DFT-HSE06 gives a N–Sc defect pair (N_i–Sc_Al) in 2H-aluminium nitride (charge 0, spin 1/2, about Cs symmetry, nucleus: Al with 4 N at 1.81 to 1.87 Å, 1.81 Å from the atom with the most spin, mean of 2 alike) an aluminum-27 nuclear quadrupole coupling eQV_zz/h of 5.11 MHz, an asymmetry parameter η of 0.78, a spin density integrated over the atom's Voronoi cell of 0.024 electrons, a site-projected net spin of s character (PAW sphere) of 0.004 electrons, a site-projected net spin of p character (PAW sphere) of 0.011 electrons and an atomic d spin population ρd (PAW sphere) of 0.007 electrons. r²SCAN on HSE06 geometries gives Rh substituting for Al (Rh_Al) in sapphire (aluminum(III) oxide) (charge -3, spin 1/2, about C1 symmetry, nucleus: Al with 3 O at 1.78 Å, 2.29 Å from the atom with the most spin) (remark: this charge is never the stable one) an aluminum-27 nuclear quadrupole coupling eQV_zz/h of 5.29 MHz and a spin density integrated over the atom's Voronoi cell of -0.031 electrons.